DFT results

Crystal; Symmetry; System; Functional; Remark; Hole mass (harmonic mean over directions) [m_e]
Ca2AsI; P3m1; -; PBEsol+D3(BJ)+SOC; doubtful; 0.962
C5H12Cl2N4OZn; P-1; P = 1.5 GPa; LDA; -; 3.155
GeTiO3; Amm2; -; LDA; -; 0.688
V2Sr3O8; R-3m; -; HSE06; doubtful; 2.068
tetragonal zircon VBiO4; I41/amd; -; r²SCAN; -; 0.770
Nb2Li3S11; C2/c; -; LDA; -; 1.347
Rb2LaInO4; P2/m; -; mBEEF; -; 1.620
SnS2; R-3m; P = 2 GPa; TASK; -; 0.620
CO2; P42/mnm; -; r2SCAN+rVV10; doubtful; 2.675
Pb7S5SeTe; R3m; -; GAM; doubtful; 0.176
Ge3Sn2SiN8; Pm; -; r²SCAN; doubtful; 9.167
B6NP5; Pmm2; -; PBEsol; -; 0.291